Within GW (G0W0@r2SCAN), tetragonal BeGeAs2 (No. 122) is found to have a theoretical VBM–CBM gap of 1.54 eV.
Y6AgZn5 (Cmmm) was studied in r²SCAN, where its theoretical VBM–CBM gap equals 0.00 eV.
Within HSE, monoclinic CoNaRbO3 (No. 15) is found to have a theoretical VBM–CBM gap of 2.14 eV.
orthorhombic C10H8ClN (No. 29) was studied in HSE, where its theoretical VBM–CBM gap equals 3.83 eV.
Within r2SCAN+U, orthorhombic PuLi2O4 (No. 62) is found to have a theoretical VBM–CBM gap of 1.13 eV.
RbTmTe4 (P4/nbm) was studied in r2SCAN+rVV10 (remark: 4f levels left out), where its theoretical VBM–CBM gap equals 0.28 eV.
Within HSE, Mg3Pd4Pt3P2 (Cmmm) is found to have a theoretical VBM–CBM gap of 0.00 eV.
rhombohedral SrBaAsCl (No. 160) was studied in r2SCAN+rVV10, where its theoretical VBM–CBM gap equals 1.42 eV.
Within HSE, monoclinic SnNpNa2Se4 (No. 10) is found to have a theoretical VBM–CBM gap of 0.87 eV.
Within HSE, monoclinic HfNa2Se3 (No. 12) is found to have a theoretical VBM–CBM gap of 2.42 eV.
orthorhombic trimanganese silicide (No. 59) was studied in r²SCAN, where its theoretical VBM–CBM gap equals 0.00 eV. Experimentally, Mn3Si (Fm-3m) has a band gap of 0 eV (metallic, no gap).
CuNiTe (C2/m) was studied in HSE, where its theoretical VBM–CBM gap equals 0.00 eV.
monoclinic GaCuTe4Cl4 (No. 14) was studied in HSE, where its theoretical VBM–CBM gap equals 1.43 eV.
Within HSE, orthorhombic Zn3HgS4 (No. 31) is found to have a theoretical VBM–CBM gap of 2.41 eV.
Within HSE, RbLiZnCl4 (P21/m) is found to have a theoretical VBM–CBM gap of 5.82 eV.
Within r²SCAN, Zn3Ga4Al (R-3m) is found to have a theoretical VBM–CBM gap of 0.00 eV.